First-principles data

B2 lithium auride / LAK / mean atomic volume: 16.5 Å³ per atom